r²SCAN predicts that Sc5Si3 (I4/mcm) has a mean atoms-in-molecules (AIM) charge on Sc of 1.35 e and a mean atoms-in-molecules (AIM) charge on Si of -2.19 e.

r²SCAN predicts that CaFe5Si3 (Cmcm) has a mean atoms-in-molecules (AIM) charge on Ca of 1.39 e, a mean atoms-in-molecules (AIM) charge on Fe of 0.03 e and a mean atoms-in-molecules (AIM) charge on Si of -0.52 e.

r²SCAN gives Sr2CaRh4Sn3 (P-4m2) a mean atoms-in-molecules (AIM) charge on Sr of 1.41 e, a mean atoms-in-molecules (AIM) charge on Ca of 1.25 e, a mean atoms-in-molecules (AIM) charge on Rh of -1.04 e and a mean atoms-in-molecules (AIM) charge on Sn of 0.03 e.

r2SCAN+rVV10 predicts that ordered Cd0.75Zn0.25Br2 (R-3m) has a mean atoms-in-molecules (AIM) charge on Cd of 1.08 e, a mean atoms-in-molecules (AIM) charge on Zn of 1.09 e and a mean atoms-in-molecules (AIM) charge on Br of -0.54 e.

r²SCAN predicts that MgIn3Sn4 (P4/mmm) has a mean atoms-in-molecules (AIM) charge on Mg of 1.46 e, a mean atoms-in-molecules (AIM) charge on In of 0.13 e and a mean atoms-in-molecules (AIM) charge on Sn of -0.46 e.

r2SCAN+U predicts that Zn3Ni4Sb2O12 (C2/c) has a mean atoms-in-molecules (AIM) charge on Zn of 1.34 e, a mean atoms-in-molecules (AIM) charge on Ni of 1.32 e, a mean atoms-in-molecules (AIM) charge on Sb of 3.00 e and a mean atoms-in-molecules (AIM) charge on O of -1.27 e.

r2SCAN+U predicts that Ag2NiCl4 (Cmmm) has a mean atoms-in-molecules (AIM) charge on Ag of 0.63 e, a mean atoms-in-molecules (AIM) charge on Ni of 1.18 e and a mean atoms-in-molecules (AIM) charge on Cl of -0.61 e.

r²SCAN gives TaAl7 (Fm-3m) a mean atoms-in-molecules (AIM) charge on Ta of -0.59 e and a mean atoms-in-molecules (AIM) charge on Al of 0.08 e.

r²SCAN gives Rh6PtGa (C2/m) a mean atoms-in-molecules (AIM) charge on Rh of -0.06 e, a mean atoms-in-molecules (AIM) charge on Pt of -0.33 e and a mean atoms-in-molecules (AIM) charge on Ga of 0.67 e.

r²SCAN gives LaAcPa2O8 (I-4m2) a mean atoms-in-molecules (AIM) charge on La of 2.17 e, a mean atoms-in-molecules (AIM) charge on Ac of 2.28 e, a mean atoms-in-molecules (AIM) charge on Pa of 2.97 e and a mean atoms-in-molecules (AIM) charge on O of -1.30 e.

r²SCAN gives K3WN3 (Cmcm) a mean atoms-in-molecules (AIM) charge on K of 0.79 e, a mean atoms-in-molecules (AIM) charge on W of 2.33 e and a mean atoms-in-molecules (AIM) charge on N of -1.57 e.

r²SCAN predicts that Zn4Ga4Al (I4/mmm) has a mean atoms-in-molecules (AIM) charge on Zn of 0.02 e, a mean atoms-in-molecules (AIM) charge on Ga of -0.21 e and a mean atoms-in-molecules (AIM) charge on Al of 0.74 e.

r²SCAN predicts that Ca5Au (Pnma) has a mean atoms-in-molecules (AIM) charge on Au of -3.41 e.

r2SCAN+rVV10 gives CsNiUTe3 (Cmcm) a mean atoms-in-molecules (AIM) charge on Cs of 0.77 e, a mean atoms-in-molecules (AIM) charge on Ni of 0.13 e, a mean atoms-in-molecules (AIM) charge on U of 1.70 e and a mean atoms-in-molecules (AIM) charge on Te of -0.87 e.

r2SCAN+rVV10 gives Cd(C2H6OS)2(SCN)2 (P-1) a mean atoms-in-molecules (AIM) charge on N of -1.40 e, a mean atoms-in-molecules (AIM) charge on H of 0.09 e, a mean atoms-in-molecules (AIM) charge on Cd of 1.32 e, a mean atoms-in-molecules (AIM) charge on C of 0.04 e, a mean atoms-in-molecules (AIM) charge on O of -1.33 e and a mean atoms-in-molecules (AIM) charge on S of 0.71 e.

r²SCAN predicts that KLiSe (P4/nmm) has a mean atoms-in-molecules (AIM) charge on K of 0.78 e, a mean atoms-in-molecules (AIM) charge on Li of 0.88 e and a mean atoms-in-molecules (AIM) charge on Se of -1.65 e.

r2SCAN+rVV10 predicts that CsLiZrBr6 (P-31c) has a mean atoms-in-molecules (AIM) charge on Cs of 0.88 e, a mean atoms-in-molecules (AIM) charge on Li of 0.91 e, a mean atoms-in-molecules (AIM) charge on Zr of 2.30 e and a mean atoms-in-molecules (AIM) charge on Br of -0.68 e.

r²SCAN predicts that wadeite-type Rb2ZrSi3O9 has a mean atoms-in-molecules (AIM) charge on Rb of 0.89 e, a mean atoms-in-molecules (AIM) charge on Zr of 2.80 e, a mean atoms-in-molecules (AIM) charge on Si of 3.33 e and a mean atoms-in-molecules (AIM) charge on O of -1.62 e.

r²SCAN predicts that Sc3Pd2Al3Si (P-62m) has a mean atoms-in-molecules (AIM) charge on Sc of 1.56 e, a mean atoms-in-molecules (AIM) charge on Pd of -2.34 e, a mean atoms-in-molecules (AIM) charge on Al of 0.95 e and a mean atoms-in-molecules (AIM) charge on Si of -2.85 e.

r²SCAN gives ordered TiNi2Ga0.5Al0.5 (P4/mmm) a mean atoms-in-molecules (AIM) charge on Ti of 1.41 e, a mean atoms-in-molecules (AIM) charge on Ni of -1.11 e, a mean atoms-in-molecules (AIM) charge on Ga of -0.02 e and a mean atoms-in-molecules (AIM) charge on Al of 1.62 e.

r²SCAN gives NaLaPd2In4 (Amm2) a mean atoms-in-molecules (AIM) charge on Na of 0.80 e, a mean atoms-in-molecules (AIM) charge on La of 1.44 e, a mean atoms-in-molecules (AIM) charge on Pd of -1.05 e and a mean atoms-in-molecules (AIM) charge on In of -0.04 e.

r2SCAN+rVV10 gives Tl2SiSeS2 (P-1) a mean atoms-in-molecules (AIM) charge on Tl of 0.61 e, a mean atoms-in-molecules (AIM) charge on Si of 2.56 e, a mean atoms-in-molecules (AIM) charge on Se of -1.12 e and a mean atoms-in-molecules (AIM) charge on S of -1.33 e.

r²SCAN gives VNiPt4 (Cmmm) a mean atoms-in-molecules (AIM) charge on V of 1.45 e, a mean atoms-in-molecules (AIM) charge on Ni of 0.26 e and a mean atoms-in-molecules (AIM) charge on Pt of -0.43 e.

r²SCAN predicts that Fe2Pd8Au (Immm) has a mean atoms-in-molecules (AIM) charge on Fe of 0.85 e, a mean atoms-in-molecules (AIM) charge on Pd of -0.19 e and a mean atoms-in-molecules (AIM) charge on Au of -0.20 e.